Calculated properties

formula & symmetry & system & method & result \\
\hline
CuAl$_{5}$S$_{8}$ & P$\bar{4}$2m & - & an optimally tuned hybrid (PBE-based) & tuned share of exact exchange at short range 26.4 %; spread of the Wannier function that it's tuned on 0.67 Å² \\
Zr$_{2}$Ni$_{2}$Cu(1 0 1) slab & Immm & no spin & r²SCAN & work function 3.36 eV \\
Sc7Ru2Te2 & Imm2 & - & r²SCAN & shear modulus 38 GPa; Young's modulus 99 GPa \\
Na2InBi5 & I4/mmm & (111) surface & r2SCAN+rVV10 & surface energy 0.45 J/m2 \\
PaSc & P$\bar{6}$m2 & - & r2SCAN+rVV10 & volume 23.8 Å³/atom \\
Ir$_{6}$Al$_{2}$B & Fm$\bar{3}$m & - & Meep, on r2SCAN & wire-grid extinction ratio at 365 nm 30.6 dB; wire-grid transmittance at 365 nm 67 % \\
LuBiO$_{3}$ & R3c & - & HSE06 & calculated least direct gap 4.38 eV \\
SrPd2As2 & I4/mmm & (105) surface & r²SCAN & work function 3.31 eV \\